Calculations on the reaction of aqueous Sb(OH)3 with NH3 to form Sb(NH3)(OH)3 with PBE0-D3(BJ)/SMD//B3LYP-D4 with no outer waters (remark: not checked against measurements, and ωB97M-V/SMD's mean absolute error on binding constants is 8.1 log units) yield a logarithmic equilibrium constant log K at 25 °C of -1.7.
Calculations on the aqueous equilibrium [AsO2(OH)2]⁻ + C2H2O4 ⇌ [As(C2O4)(OH)4]⁻ (ligand, in any protonation state: oxalate) with PBE0-D3(BJ)/SMD//B3LYP-D4 with 12 explicit outer waters (remark: not checked against measurements, and ωB97M-V/SMD's mean absolute error on binding constants is 1.8 log units) yield a logarithmic equilibrium constant log K at 25 °C of -2.2.
With DLPNO-CCSD(T)/CBS//B3LYP-D4 plus ωB97M-V/SMD solvation with no outer waters, we obtain for the aqueous ligand substitution [Si(OH)4] + C3H4O4 → [Si(C3H3O4)(OH)3] + H2O (ligand, in any protonation state: malonate) (remark: not checked against measurements, and ωB97M-V/SMD's mean absolute error on binding constants is 8.1 log units) a logarithmic equilibrium constant log K at 25 °C of -4.1.
Calculations on the aqueous equilibrium [ZrCl(OH)(H2O)6]²⁺ + Cl⁻ + H⁺ ⇌ [ZrCl2(H2O)6]²⁺ + H2O with DLPNO-CCSD(T)/CBS//B3LYP-D4 plus ωB97M-V/SMD solvation with no outer waters and a literature proton hydration energy (remark: not checked against measurements, and ωB97M-V/SMD's mean absolute error on binding constants is 8.1 log units) yield a logarithmic equilibrium constant log K at 25 °C of 3.6.
Calculations on ligand exchange between [SiO(OH)3]⁻ and C4H6O6 yielding [Si(C4H4O6)(OH)3]⁻ and H2O in aqueous solution (ligand, in any protonation state: L-tartrate) with ωB97M-V/C-PCM//B3LYP-D4 with no outer waters (remark: not checked against measurements, and ωB97M-V/SMD's mean absolute error on binding constants is 8.1 log units) yield a logarithmic equilibrium constant log K at 25 °C of 13.4.
Calculations on the aqueous equilibrium [WO3(OH)]⁻ + HF + H2O ⇌ [WO2F(OH)2(H2O)]⁻ with LC-ωPBE-D3(BJ)/SMD//B3LYP-D4 with no outer waters (remark: not checked against measurements, and ωB97M-V/SMD's mean absolute error on binding constants is 8.1 log units) yield a logarithmic equilibrium constant log K at 25 °C of 5.2.
Calculations on the reaction of aqueous BF(OH)2 with HF to form BF2(OH)(H2O) with DLPNO-CCSD(T)/CBS//B3LYP-D4 plus ωB97M-V/SMD solvation with no outer waters (remark: not checked against measurements, and ωB97M-V/SMD's mean absolute error on binding constants is 8.1 log units) yield a logarithmic equilibrium constant log K at 25 °C of 1.5.
Calculations on the aqueous equilibrium [SiO2(OH)2]²⁻ + HF ⇌ [SiO2F(OH)]²⁻ + H2O with ωB97M-V/C-PCM//B3LYP-D4 with no outer waters (remark: not checked against measurements, and ωB97M-V/SMD's mean absolute error on binding constants is 8.1 log units) yield a logarithmic equilibrium constant log K at 25 °C of 11.0.
Calculations on the aqueous equilibrium [NbO(O2)(OH)(H2O)3] + H2O2 ⇌ [Nb(O2)2(OH)(H2O)3] + H2O (ligand, in any protonation state: peroxide) with ωB97M-V/SMD//B3LYP-D4 with no outer waters (remark: not checked against measurements, and ωB97M-V/SMD's mean absolute error on binding constants is 8.1 log units) yield a logarithmic equilibrium constant log K at 25 °C of 3.1 and a standard reaction free energy ΔG° at 25 °C of -17.5 kJ mol⁻¹.
Calculations on the aqueous equilibrium [MoO2(OH)2(H2O)] + Cl⁻ + H⁺ ⇌ [MoO2Cl(OH)(H2O)2] with PBE0-D3(BJ)/SMD//B3LYP-D4 with 12 explicit outer waters (remark: not checked against measurements, and ωB97M-V/SMD's mean absolute error on binding constants is 1.8 log units) yield a logarithmic equilibrium constant log K at 25 °C of -0.3.
With PBE0-D3(BJ)/SMD//B3LYP-D4 with 12 explicit outer waters, we obtain for the aqueous equilibrium [SnF2(OH)2(H2O)2] + HF ⇌ [SnF3(OH)(H2O)2] + H2O (remark: not checked against measurements, and ωB97M-V/SMD's mean absolute error on binding constants is 1.8 log units) a logarithmic equilibrium constant log K at 25 °C of 3.4.
With ωB97M-V/SMD//B3LYP-D4 with no outer waters, we obtain for the reaction of [VO(O2)(H2O)4]⁺ with H2O2 in water to give [VO(H2O2)(O2)(H2O)3]⁺ and H2O (ligand, in any protonation state: peroxide) (remark: not checked against measurements, and ωB97M-V/SMD's mean absolute error on binding constants is 8.1 log units) a logarithmic equilibrium constant log K at 25 °C of -4.9 and a standard reaction free energy ΔG° at 25 °C of 27.9 kJ mol⁻¹.
Calculations on the aqueous ligand substitution [TaO(OH)3(H2O)2] + C3H7NO2 → [Ta(C3H7NO2)(OH)5] + H2O (ligand, in any protonation state: β-alaninate) with ωB97M-V/C-PCM//B3LYP-D4 with no outer waters (remark: not checked against measurements, and ωB97M-V/SMD's mean absolute error on binding constants is 8.1 log units) yield a logarithmic equilibrium constant log K at 25 °C of 9.1.
With DLPNO-CCSD(T)/CBS//B3LYP-D4 plus ωB97M-V/SMD solvation with no outer waters, we obtain for ligand substitution in aqueous medium ([Hf(OH)4(H2O)2] + C3H7NO2 ⇄ [Hf(C3H6NO2)(OH)3(H2O)] + 2 H2O) (ligand, in any protonation state: β-alaninate) (remark: not checked against measurements, and ωB97M-V/SMD's mean absolute error on binding constants is 8.1 log units) a logarithmic equilibrium constant log K at 25 °C of 5.9.
With ωB97M-V/C-PCM//B3LYP-D4 with no outer waters, we obtain for ligand exchange between [B(OH)4]⁻ and C2H4O2 yielding [B(C2H3O2)(OH)3]⁻ and H2O in aqueous solution (ligand, in any protonation state: acetate) (remark: not checked against measurements, and ωB97M-V/SMD's mean absolute error on binding constants is 8.1 log units) a logarithmic equilibrium constant log K at 25 °C of 4.0.
Calculations on the aqueous ligand substitution [WO2(H2PO4)(OH)(H2O)2] + H3PO4 → [WO(H2PO4)2(OH)2(H2O)] + H2O (ligand, in any protonation state: phosphate) with PBE0-D3(BJ)/SMD//B3LYP-D4 with no outer waters (remark: not checked against measurements, and ωB97M-V/SMD's mean absolute error on binding constants is 8.1 log units) yield a logarithmic equilibrium constant log K at 25 °C of 4.1.
Calculations on the aqueous equilibrium [VO(O2)(OH)(H2O)3] + H2O2 ⇌ [VO(HO2)(O2)(H2O)] + 3 H2O (ligand, in any protonation state: peroxide) with ωB97M-V/SMD//B3LYP-D4 with no outer waters (remark: not checked against measurements, and ωB97M-V/SMD's mean absolute error on binding constants is 8.1 log units) yield a logarithmic equilibrium constant log K at 25 °C of 8.1 and a standard reaction free energy ΔG° at 25 °C of -46.3 kJ mol⁻¹.
Calculations on the aqueous equilibrium [MoO3(OH)]⁻ + C6H5NO2 ⇌ [MoO3(C6H4NO2)(H2O)]⁻ (ligand, in any protonation state: picolinate) with DLPNO-CCSD(T)/CBS//B3LYP-D4 plus ωB97M-V/SMD solvation with no outer waters (remark: not checked against measurements, and ωB97M-V/SMD's mean absolute error on binding constants is 8.1 log units) yield a logarithmic equilibrium constant log K at 25 °C of 3.4.
With r2SCAN-D4/SMD//B3LYP-D4 with no outer waters, we obtain for the aqueous equilibrium [Zr(OH)2(H2O)6]²⁺ + HF ⇌ [ZrF(OH)(H2O)6]²⁺ + H2O (remark: not checked against measurements, and ωB97M-V/SMD's mean absolute error on binding constants is 8.1 log units) a logarithmic equilibrium constant log K at 25 °C of 10.5.
With ωB97M-V/C-PCM//B3LYP-D4 with no outer waters, we obtain for ligand exchange between [Ge(OH)5]⁻ and C2H5NO2 yielding [Ge(C2H4NO2)(OH)4]⁻ and H2O in aqueous solution (ligand, in any protonation state: glycinate) (remark: not checked against measurements, and ωB97M-V/SMD's mean absolute error on binding constants is 8.1 log units) a logarithmic equilibrium constant log K at 25 °C of 6.3.
With DLPNO-CCSD(T)/CBS//B3LYP-D4 plus ωB97M-V/SMD solvation with no outer waters and a literature proton hydration energy, we obtain for aqueous-phase ligand substitution ([SbCl(OH)5]⁻ + Cl⁻ + H⁺ ⇄ [SbCl2(OH)4]⁻ + H2O) (remark: not checked against measurements, and ωB97M-V/SMD's mean absolute error on binding constants is 8.1 log units) a logarithmic equilibrium constant log K at 25 °C of 7.7.
Calculations on ligand exchange between [NbO(OH)4(H2O)]⁻ and C2H4O2 yielding [NbO(C2H3O2)(OH)3(H2O)]⁻ and H2O in aqueous solution (ligand, in any protonation state: acetate) with ωB97M-V/SMD//B3LYP-D4 with 12 explicit outer waters plus a DLPNO-CCSD(T) correction found without them (remark: not checked against measurements, and ωB97M-V/SMD's mean absolute error on binding constants is 1.8 log units) yield a logarithmic equilibrium constant log K at 25 °C of 4.8.
Calculations on the aqueous equilibrium [NbO(OH)4(H2O)]⁻ + C4H6O6 ⇌ [NbO(C4H4O6)(OH)2]⁻ + 3 H2O (ligand, in any protonation state: L-tartrate) with DLPNO-CCSD(T)/CBS//B3LYP-D4 plus ωB97M-V/SMD solvation with no outer waters (remark: not checked against measurements, and ωB97M-V/SMD's mean absolute error on binding constants is 8.1 log units) yield a logarithmic equilibrium constant log K at 25 °C of 14.9.
With ωB97M-V/C-PCM//B3LYP-D4 with no outer waters, we obtain for [Ge(OH)6]2- + C6H6O2 = [Ge(C6H4O2)(OH)4]2- + 2 H2O (aqueous) (ligand, in any protonation state: catecholate) (remark: not checked against measurements, and ωB97M-V/SMD's mean absolute error on binding constants is 8.1 log units) a logarithmic equilibrium constant log K at 25 °C of 15.5.
Calculations on ligand substitution in aqueous medium ([TaO(OH)3(H2O)2] + C3H6O3 ⇄ [Ta(C3H4O3)(OH)3(H2O)] + 2 H2O) (ligand, in any protonation state: L-lactate) with LC-ωPBE-D3(BJ)/SMD//B3LYP-D4 with no outer waters (remark: not checked against measurements, and ωB97M-V/SMD's mean absolute error on binding constants is 8.1 log units) yield a logarithmic equilibrium constant log K at 25 °C of 10.9.
Calculations on the aqueous equilibrium [WO2(O2)(OH)]⁻ + H2O2 ⇌ [WO(O2)2(OH)(H2O)]⁻ (ligand, in any protonation state: peroxide) with r2SCAN-D4/SMD//B3LYP-D4 with 12 explicit outer waters (remark: not checked against measurements, and ωB97M-V/SMD's mean absolute error on binding constants is 1.8 log units) yield a logarithmic equilibrium constant log K at 25 °C of 7.9.
Calculations on the aqueous equilibrium [Ge(HO2)2(OH)4]²⁻ + H2O2 ⇌ [Ge(HO2)3(OH)3]²⁻ + H2O (ligand, in any protonation state: peroxide) with r2SCAN-D4/SMD//B3LYP-D4 with 12 explicit outer waters (remark: not checked against measurements, and ωB97M-V/SMD's mean absolute error on binding constants is 1.8 log units) yield a logarithmic equilibrium constant log K at 25 °C of -2.0.
With r2SCAN-D4/SMD//B3LYP-D4 with no outer waters, we obtain for the aqueous ligand substitution [MoF(OH)3(H2O)2] + HF → [MoF2(OH)2(H2O)2] + H2O (remark: not checked against measurements, and ωB97M-V/SMD's mean absolute error on binding constants is 8.1 log units) a logarithmic equilibrium constant log K at 25 °C of 7.9.
Calculations on ligand exchange between [SbF4(OH)2]⁻ and HF yielding [SbF5(OH)]⁻ and H2O in aqueous solution with ωB97M-V/SMD//B3LYP-D4 with 12 explicit outer waters (remark: not checked against measurements, and ωB97M-V/SMD's mean absolute error on binding constants is 1.8 log units) yield a logarithmic equilibrium constant log K at 25 °C of -0.8 and a standard reaction free energy ΔG° at 25 °C of 4.5 kJ mol⁻¹.
With PBE0-D3(BJ)/SMD//B3LYP-D4 with 12 explicit outer waters, we obtain for the aqueous equilibrium [Hf(OH)4(H2O)2] + C10H16N2O8 ⇌ [Hf(C10H12N2O8)(H2O)2] + 4 H2O (ligand, in any protonation state: ethylenediaminetetraacetate) (remark: not checked against measurements, and ωB97M-V/SMD's mean absolute error on binding constants is 1.8 log units) a logarithmic equilibrium constant log K at 25 °C of 30.7.
With ωB97M-V/SMD//B3LYP-D4 with 12 explicit outer waters, we obtain for ligand exchange between [WO2F(OH)2(H2O)]⁻ and HF yielding [WO2F2(OH)(H2O)]⁻ and H2O in aqueous solution (remark: not checked against measurements, and ωB97M-V/SMD's mean absolute error on binding constants is 1.8 log units) a logarithmic equilibrium constant log K at 25 °C of 3.8 and a standard reaction free energy ΔG° at 25 °C of -21.8 kJ mol⁻¹.
Calculations on [Hf(OH)6]2- + Cl- + H+ = [HfCl(OH)5]2- + H2O (aqueous) with ωB97M-V/SMD//B3LYP-D4 with no outer waters and a literature proton hydration energy (remark: not checked against measurements, and ωB97M-V/SMD's mean absolute error on binding constants is 8.1 log units) yield a logarithmic equilibrium constant log K at 25 °C of 13.4 and a standard reaction free energy ΔG° at 25 °C of -76.4 kJ mol⁻¹.